Computed values

crystal, symmetry, case, theory, remark, result
alpha-quartz germanium dioxide, -, "Hf-for-Ge substitution adjacent to a Hf-for-Ge substitution, charge +1, spin 1/2, about C1 symmetry, nucleus: Ge with 4 O at 1.73 to 1.74 Å, 3.36 Å from the atom with the most spin", PBEsol on HSE06 geometries, "a lower, rearranged state exists; the isotropic part lacks core polarization", isotropic hyperfine coupling A_iso of the ⁷³Ge nucleus 1.08 MHz; uniaxial part (A∥ − A_iso)/2 of the Ge-73 hyperfine tensor -0.06 MHz
an isolated pair of neutral Os and Hg atoms, -, lowest electronic state found, scalar-relativistic r2SCAN, -, energy spacing of the two most stable electronic configurations identified at an interatomic distance of 2 Å 0.07 eV; energy spacing of the two most stable electronic configurations identified at an interatomic distance of 2.2 Å 0.01 eV; energy spacing of the two most stable electronic configurations identified at an interatomic distance of 2.4 Å 0.02 eV; energy spacing of the two most stable electronic configurations identified at an interatomic distance of 2.6 Å 0.05 eV
non-crystalline In–Ga–Zn oxide with [In]:[Ga]:[Zn] = 1:1:2, -, "O atom (bonded to 1 In, 1 Ga and 1 Zn; to 1 In, 1 Ga and 2 Zn without the defect; 3.17 Å from the defect) at an O vacancy holding two H (charge +2; as one H on metal and a hydroxyl; the missing O was bonded to 2 In and 2 Zn; nearest metals Zn at 1.9 Å, In at 2.2 Å, In at 2.5 Å, Zn at 2.6 Å and Ga at 3.3 Å)", r²SCAN, such values missed their lab check; a learned potential made the glass, ¹⁷O NMR quadrupolar coupling parameter C_Q 5.84 MHz; quadrupolar asymmetry 0.25
the reaction MoO2I2* → MoO2I* + I* on Mo(110) precovered with 10.7 H per nm², -, 1.12 nm² cell, harmonic transition-state theory on optB88-vdW//rev-vdW-DF2, "the same calculation in rev-vdW-DF2 missed its lab check on clean surfaces' barriers; may be too fast, as any rise to the separated fragments isn't counted", "log10(reaction probability per collision from the gas) at 300 °C, site blocking by the layer ignored 0.0"
an As vacancy near the interface of Al2O3 on In-terminated InAs(001), -, "2.0 Å into the InAs from interface 1, the upper cation-terminated (001) face of InAs against Al2O3, at a site bonded to 4 In, Fermi level at the VBM of InAs, against grey As", HISS, one site in one model; includes a wider rearrangement of the stack; the defect moves or rebonds away from this site; not converged with the cell's size; not checked against measurements, "formation energy, charge state +3 0.35 eV; formation energy, charge state +2 0.89 eV"
ruthenium, P63/mmc, "brittle cleavage along a (0001) sheet of Cu solutes occupying Ru lattice sites, Cu areal density 5.26 nm⁻², i.e. 1 per 3 in-plane primitive cells, uncharged cell, interlayer spacing 2.13 Å at the cut", r²SCAN, not checked against measurements, "change in the work of rigid separation from the pure host value, per copper atom -0.93 eV; maximum traction under rigid separation 35.7 GPa; change in peak cohesive stress (σ_max − σ_max,pure)/σ_max,pure -10.0 %"
non-crystalline In–Ga–Zn oxide with [In]:[Ga]:[Zn] = 1:3:2, -, "O atom (bonded to 1 In and 2 Ga at 1.87 to 2.18 Å), melt-quench model no. 8, without defects", HSE06 on r2SCAN geometries, such values missed their lab check; a learned potential made the glass, ¹⁷O NMR quadrupolar coupling parameter C_Q 4.30 MHz
wurtzite aluminum nitride, -, "Y-for-Al substitution adjacent to a Zn-for-Al substitution, charge 0, spin 1/2, about Cs symmetry, nucleus: N with 4 Al at 1.89 to 1.90 Å, 2.99 Å from the atom with the most spin, mean of 2 alike", PBEsol on HSE06 geometries, -, a_iso(¹⁴N) 1.00 MHz; ¹⁴N anisotropic hyperfine constant b (A∥ = a + 2b) 1.19 MHz; ¹⁴N nuclear quadrupole coupling constant -0.13 MHz; Voronoi atomic spin population ρ 0.022 electrons
HZO, Pc, "Ti-for-Hf substitution, total magnetic moment 1 μB for q = +1 and 0 μB for q = 0", DD-r2SCAN, "the same atoms are lower as another defect; the host also self-traps holes; from an extrapolated curve; such barriers missed their lab check, and real ones can be far lower", "ΔE_b for hole capture, q = 0 (classical, from potential energy curves along the configuration coordinate) 0.02 eV; Marcus-theory energy barrier to hole capture, initial charge 0 0.03 eV"
gas-phase ion-pair formation e⁻ + Ru(NH2)(hfac)(CO)2 → Ru(hfac)(CO)2⁺ + NH2⁻ + e⁻, -, hfac: hexafluoroacetylacetonato, B2GP-PLYP-D3(BJ)//ωB97X-D3(BJ), not checked against measurements, thermochemical threshold at 0 K 10.23 eV
TiN(111)/orthorhombic Hf0.5Zr0.5O2/TiN(111) stack with 5.6 additional O atoms per nm², -, N atom (bonded to 5 Ti at 1.96 to 2.11 Å; 2.2 Å from the defect's centre; 1.1 Å into the electrode from the electrode's outer plane that the polarization points towards) at a Ti vacancy (2.3 Å into the electrode from the electrode's outer plane that the polarization points towards) in a stack, PBEsol ΔSCF on r2SCAN geometries, atoms' shifts narrowly missed their lab check; one small model of the interface; the oxide has a head-to-head domain wall, "N 1s BE (vs. E_F, calibrated to one measured line) 397.31 eV; N 1s CLS vs. the average BE in the defect-free electrode interior 0.07 eV; N 1s initial-state shift with respect to the average binding energy in the electrode interior of the defect-free stack -0.06 eV; core-hole relaxation part of the N 1s chemical shift with respect to the average line inside the electrode in the pristine structure 0.13 eV"
substitutional fluorine impurity (F_O) in amorphous In-Ga-Zn-O of composition In:Ga:Zn = 2:2:1, -, site mean, DD-PBE0 + transition-state theory with r2SCAN prefactors, a learned potential made the glass; not checked against measurements; a lower hop is often missed; one hop doesn't show how mobile it is, "log10 ν for the lowest-barrier F move to another site, ν in s⁻¹, q = +1, at 100 °C -9.5; log10 ν for the lowest-barrier F move to another site, ν in s⁻¹, q = +1, at 250 °C -3.0; log10 ν for the lowest-barrier F move to another site, ν in s⁻¹, q = +1, at 400 °C 0.6"